a learned potential predicts that amorphous Ge28Si20Te52 has a dens. of 4.688 g/cc, a number density n of 30.583 atoms/nm³ and a ⟨CN⟩ of 2.998.
r²SCAN predicts that Se incorporated on the N site in non-crystalline Si₄₂.₈₆N₅₇.₁₄ (at.%) (site average) (remark: the same calculation in HSE06 failed its lab check in oxides; a learned potential made the glass) has a (+/2+) level relative to the valence band maximum of -0.31 eV, a (0/+) level relative to the valence band maximum of 1.68 eV, a (−/0) level relative to the valence band maximum of 1.85 eV and a (−/+) level relative to the valence band maximum of 1.76 eV.
r²SCAN+rVV10 predicts that amorphous Al64Si24Zr12 oxide (remark: a learned potential made the glass) has a dens. of 3.257 g/cc, an E of 124.493 GPa, an average number of nearest neighbors per cation of 4.600, an average bond length d_avg of 1.819 Å and a formation energy per atom of -3.186 eV per atom.
r²SCAN+rVV10 predicts that non-crystalline (B₂O₃)₀.₄₀₈(TiO₂)₀.₄(Al₂O₃)₀.₁₉₂ (remark: a learned potential made the glass) has a dens. of 2.735 g/cc, an E of 78.881 GPa, an average number of nearest neighbors per cation of 3.955, an average bond length d_avg of 1.668 Å and a formation energy per atom of -2.873 eV per atom.
r²SCAN+rVV10 predicts that non-crystalline (In₂O₃)₀.₅₃₇(ZnO)₀.₂₆(Ga₂O₃)₀.₀₈₉(SnO₂)₀.₁₁₄ (remark: a learned potential made the glass) has a harmonic lattice specific heat C_V at 100 K of 0.175 J g⁻¹ K⁻¹, a harmonic lattice specific heat C_V at 150 K of 0.253 J g⁻¹ K⁻¹, a harmonic lattice specific heat C_V at 200 K of 0.312 J g⁻¹ K⁻¹, a harmonic lattice specific heat C_V at 250 K of 0.355 J g⁻¹ K⁻¹, a harmonic lattice specific heat C_V at 300 K of 0.386 J g⁻¹ K⁻¹ and a harmonic lattice specific heat C_V at 400 K of 0.423 J g⁻¹ K⁻¹.
r²SCAN+rVV10 gives non-crystalline (Al₂O₃)₀.₆(Y₂O₃)₀.₄ (remark: a learned potential made the glass) an ε_∞ of 3.24 and a static dielectric constant ε_0 of 12.6.
r²SCAN+rVV10 gives non-crystalline (Al₂O₃)₀.₈₅₂(ZrO₂)₀.₁₄₈ (remark: a learned potential made the glass) a harmonic lattice specific heat C_V at 500 K of 0.933 J g⁻¹ K⁻¹ and a harmonic lattice specific heat C_V at 600 K of 0.982 J g⁻¹ K⁻¹.
r²SCAN+rVV10 gives non-crystalline Si₀.₆₂Ca₀.₃₈O₁.₁₃₈N₀.₃₂₁ (remark: a learned potential made the glass) a harmonic lattice specific heat C_V at 500 K of 0.910 J g⁻¹ K⁻¹ and a harmonic lattice specific heat C_V at 600 K of 0.960 J g⁻¹ K⁻¹.